Simulation summary

diffusion Monte Carlo on cohesion (with LDA's fixed nodes) gives Ca2Al2O5 (dicalcium aluminate) (Ima2) a cohesive energy E_coh from diffusion quantum Monte Carlo of 6.08 eV atom⁻¹.
diffusion Monte Carlo on cohesion (with LDA's fixed nodes) gives Al(SeH)Se (Pm) a cohesive energy E_coh from diffusion quantum Monte Carlo of 3.40 eV atom⁻¹.
diffusion Monte Carlo on cohesion (with LDA's fixed nodes) predicts that orthorhombic perovskite strontium zirconate (Pnma) has a cohesive energy E_coh from diffusion quantum Monte Carlo of 6.845 eV atom⁻¹.
diffusion Monte Carlo on cohesion (with LDA's fixed nodes) predicts that Sr3(BO3)2 (R-3c) has a cohesive energy E_coh from diffusion quantum Monte Carlo of 6.21 eV atom⁻¹.
diffusion Monte Carlo on cohesion (with LDA's fixed nodes) gives Ca4P6O19 (P-1) a cohesive energy E_coh from diffusion quantum Monte Carlo of 5.65 eV atom⁻¹.
diffusion Monte Carlo on cohesion (with LDA's fixed nodes) predicts that C4H7O4N7 (P-1) has a cohesive energy E_coh from diffusion quantum Monte Carlo of 4.19 eV atom⁻¹.
diffusion Monte Carlo on cohesion (with LDA's fixed nodes) gives Rb2Ba6Sb5HO (I4/mcm) a cohesive energy E_coh from diffusion quantum Monte Carlo of 3.27 eV atom⁻¹.
diffusion Monte Carlo on cohesion (with LDA's fixed nodes) predicts that (SOF3)(PF6) (Pnma) has a cohesive energy E_coh from diffusion quantum Monte Carlo of 3.60 eV atom⁻¹.
diffusion Monte Carlo on cohesion (with LDA's fixed nodes) gives clinokurchatovite CaMgB2O5 a cohesive energy E_coh from diffusion quantum Monte Carlo of 6.28 eV atom⁻¹.
diffusion Monte Carlo on cohesion (with LDA's fixed nodes) predicts that Ba5SrO6 (C2/m) has a cohesive energy E_coh from diffusion quantum Monte Carlo of 5.12 eV atom⁻¹.
diffusion Monte Carlo on cohesion (with LDA's fixed nodes) gives NaSi2N3 (Cmc21) a cohesive energy E_coh from diffusion quantum Monte Carlo of 5.395 eV atom⁻¹.
diffusion Monte Carlo on cohesion (with LDA's fixed nodes) gives trigonal Se (P3121) a cohesive energy E_coh from diffusion quantum Monte Carlo of 2.415 eV atom⁻¹. Measurements on it find a cohesive energy of 2.25 eV per atom (hexagonal).
diffusion Monte Carlo on cohesion (with LDA's fixed nodes) predicts that SiSe (silicon monoselenide) (Cmc21) has a cohesive energy E_coh from diffusion quantum Monte Carlo of 3.98 eV atom⁻¹.
diffusion Monte Carlo on cohesion (with LDA's fixed nodes) gives K2Mg3S4 (P2/c) a cohesive energy E_coh from diffusion quantum Monte Carlo of 3.61 eV atom⁻¹.
diffusion Monte Carlo on cohesion (with LDA's fixed nodes) predicts that rock-salt SrSe (Fm-3m) has a cohesive energy E_coh from diffusion quantum Monte Carlo of 4.56 eV atom⁻¹. In the lab, it shows a cohesive energy of 776 kJ/mol (heats of formation).
diffusion Monte Carlo on cohesion (with LDA's fixed nodes) gives BaSr3SbAsO (I4mm) a cohesive energy E_coh from diffusion quantum Monte Carlo of 3.97 eV atom⁻¹.
diffusion Monte Carlo on cohesion (with LDA's fixed nodes) predicts that Rb3ScF6 (Fm-3m) has a cohesive energy E_coh from diffusion quantum Monte Carlo of 4.713 eV atom⁻¹.
diffusion Monte Carlo on cohesion (with LDA's fixed nodes) gives Sc2Se3 (scandium(III) selenide) (Fddd) a cohesive energy E_coh from diffusion quantum Monte Carlo of 5.03 eV atom⁻¹. Experiment gives it a cohesive energy of 4.91 eV per atom (heats of formation).
diffusion Monte Carlo on cohesion (with LDA's fixed nodes) gives Na2SiTeO6 (R3) a cohesive energy E_coh from diffusion quantum Monte Carlo of 4.456 eV atom⁻¹.
diffusion Monte Carlo on cohesion (with LDA's fixed nodes) gives margarite-2M1 (CaAl4Si2O10(OH)2) a cohesive energy E_coh from diffusion quantum Monte Carlo of 6.02 eV atom⁻¹.
diffusion Monte Carlo on cohesion (with LDA's fixed nodes) predicts that rock-salt strontium telluride has a cohesive energy E_coh from diffusion quantum Monte Carlo of 4.11 eV atom⁻¹. Experiment gives it a cohesive energy of 165 kcal/mol.
diffusion Monte Carlo on cohesion (with LDA's fixed nodes) gives Na2SO4 (sodium sulfate) (Cmcm) a cohesive energy E_coh from diffusion quantum Monte Carlo of 4.28 eV atom⁻¹. Measurements on Na2SO4 (Fddd) find a cohesive energy of 2877.2 kJ/mol (enthalpy of atomisation at 298.15 K).
diffusion Monte Carlo on cohesion (with LDA's fixed nodes) gives β-K2SO4-type Cs2SeO4 (Pnma) a cohesive energy E_coh from diffusion quantum Monte Carlo of 3.75 eV atom⁻¹.
diffusion Monte Carlo on cohesion (with LDA's fixed nodes) gives Ba5OS4 (I4) a cohesive energy E_coh from diffusion quantum Monte Carlo of 4.88 eV atom⁻¹.